one magnesium atom on an unsupported 1T-phase TiS2 monolayer with one sulfur vacancy on the upper side / HSE06+rVV10 on r²SCAN+rVV10 geometries (remark: not checked against measurements; a trap on the path costs more to leave; assumes that the spin changes freely) / energy barrier for penetration through the sheet from above, measured from the landing site 1.53 eV / activation energy for passing through the sheet from below, starting from the landing site 2.12 eV
one K atom on suspended single-layer 1H-MoSe2 containing one Mo vacancy / HSE06+rVV10 on r²SCAN+rVV10 geometries (remark: not checked against measurements; assumes that the spin changes freely) / trans-sheet penetration energy barrier measured from the as-landed position 2.23 eV
one Ru atom on free-standing graphene with a Stone-Wales defect / RPBE on r²SCAN+rVV10 geometries (remark: not checked against measurements; assumes that the spin changes freely) / trans-sheet penetration energy barrier measured from the as-landed position 2.93 eV
single Hf atom on freestanding monolayer 1H-MoS2 with one Mo and its six coordinating S atoms removed / r²SCAN+rVV10 (remark: not checked against measurements; may not be converged; the empty opening is metastable; leaving the opening costs more) / trans-sheet penetration energy barrier measured from the as-landed position 0.43 eV
one K atom on free-standing monolayer 1T-ZrS2 with two S vacancies, one in each face and as close as they can be / RPBE on r²SCAN+rVV10 geometries (remark: not checked against measurements; the empty opening is metastable) / trans-sheet penetration energy barrier measured from the as-landed position 2.10 eV / permeation barrier across the sheet, referenced to the lowest-energy site 2.58 eV
one Mn atom on free-standing monolayer h-BN with a single B vacancy, at 2% biaxial tension / HSE06+rVV10 on r²SCAN+rVV10 geometries (remark: not checked against measurements) / trans-sheet penetration energy barrier measured from the as-landed position 0.41 eV
one Ni atom on free-standing graphene with a single C vacancy, at 4% biaxial tension / rev-vdW-DF2 on r²SCAN+rVV10 geometries (remark: not checked against measurements; leaving the opening costs more) / trans-sheet penetration energy barrier measured from the as-landed position 1.08 eV
Co single atom + V_S(top) + V_S(bottom), nearest pair, in free-standing 1T-PtS2 monolayer / HSE06+rVV10 on r²SCAN+rVV10 geometries (remark: not checked against measurements; the saddle is unconfirmed; the empty opening is metastable; assumes that the spin changes freely; leaving the opening costs more) / trans-sheet penetration energy barrier measured from the as-landed position 0.70 eV
one Al atom on free-standing monolayer 1T-ZrS2 with one S vacancy in the upper face / r²SCAN+rVV10 (remark: not checked against measurements) / energy barrier for penetration through the sheet from above, measured from the landing site 1.95 eV / activation energy for passing through the sheet from below, starting from the landing site 1.57 eV
single Li adatom on free-standing graphene containing a reconstructed V2(555-777) divacancy / HSE06+rVV10 on r²SCAN+rVV10 geometries (remark: not checked against measurements) / trans-sheet penetration energy barrier measured from the as-landed position 2.80 eV
single Sr adatom on free-standing monolayer h-BN with an H-terminated six-atom ring vacancy (6 rim atoms, one H each) / rev-vdW-DF2 on r²SCAN+rVV10 geometries (remark: not checked against measurements) / trans-sheet penetration energy barrier measured from the as-landed position 1.81 eV
single Zn atom on freestanding graphene with an alternating N/O-substituted divacancy of 4 rim atoms / r²SCAN+rVV10 (remark: not checked against measurements; a trap on the path costs more to leave; leaving the opening costs more; this method shows no barrier at that structure) / trans-sheet penetration energy barrier measured from the as-landed position -0.02 eV
one Hf atom on free-standing pristine monolayer 1T-SnS2 / HSE06+rVV10 on r²SCAN+rVV10 geometries (remark: not checked against measurements; a trap on the path costs more to leave; assumes that the spin changes freely) / trans-sheet penetration energy barrier measured from the as-landed position 1.07 eV
single Rh atom on free-standing graphene with a C monovacancy / r²SCAN+rVV10 (remark: not checked against measurements; leaving the opening costs more) / trans-sheet penetration energy barrier measured from the as-landed position 3.77 eV
single Ta atom on free-standing ML 1H-TaS2 with one empty S column / r²SCAN+rVV10 on rev-vdW-DF2 geometries (remark: not checked against measurements; noisy, as this method makes the sheet falsely magnetic) / trans-sheet penetration energy barrier measured from the as-landed position 2.20 eV
single Sb atom on freestanding monolayer 1H-MoSe2 with one Mo and its six coordinating Se atoms removed / r²SCAN+rVV10 (remark: not checked against measurements; the empty opening is metastable; the atom falls into the opening, which then holds it; leaving the opening costs more) / trans-sheet penetration energy barrier measured from the as-landed position 0.00 eV